hexagonal SrHOBr (P63mc, #186) by PBEsol (remark: without LO-TO splitting) -> highest zone-center phonon frequency 3597 cm⁻¹
rhombohedral MgAl2HfO6 (R3, #146) by r2SCAN -> lowest optical phonon at the zone centre (negative if imaginary) 200.4 cm⁻¹, mean electronic relative permittivity 3.522, long-wavelength refractive index (mean over directions) 1.877, birefringence (extraordinary less ordinary index) -0.044
monoclinic ZrMoS4 (Cm, #8) by rVV10 (remark: without LO-TO splitting) -> highest zone-center phonon frequency 368 cm⁻¹
cubic Sr4Ga6O12Te (I-43m, #217) by HSE06 (remark: without LO-TO splitting) -> highest zone-center phonon frequency 822 cm⁻¹
trigonal MgCdZnO3 (P3m1, #156), uniaxially strained by -0.75% along [1-100] by PBEsol on HSE06 bands with spin–orbit coupling -> electron mobility at 300 K (mean over directions) 198.0 cm²/(V s), electron mobility at 300 K (along the stress) 173.7 cm²/(V s), electron mobility at 300 K (across the stress, on average) 210.1 cm²/(V s)
hexagonal WCu2 (P6/mmm, #191) by rSCAN -> density of states within about 0.2 eV of the Fermi level 0.890 states/eV per atom, mean Fermi velocity 2.859 10⁵ m/s
orthorhombic Li2InCl3 (Immm, #71) by HSE06+BSE -> refractive index at 589 nm with excitons 2.263
cubic NaBaHgAs (F-43m, #216) by PBEsol+D3(BJ) -> volume 26.5 Å³ per atom
trigonal Ba2CaH6 (P-3m1, #164) by r2SCAN -> lowest optical phonon at the zone centre (negative if imaginary) -342.0 cm⁻¹, mean electronic relative permittivity 4.222, long-wavelength refractive index (mean over directions) 2.055, birefringence (extraordinary less ordinary index) 0.071
orthorhombic Sn3Si6C (Imm2, #44), under biaxial strain of +2% in the (001) plane by PET-OMat-S (machine-learned potential) (remark: without LO-TO splitting) -> highest zone-center phonon frequency 453 cm⁻¹
Ba3FeBi2O9 (P-3m1), +6.75% shear strain between [11-20] and [1-100] by HSE06 -> net magnetic moment 0.31 μB per atom
WTiGe2 (P-6m2) by r2SCAN -> volume 15.8 Å³ per atom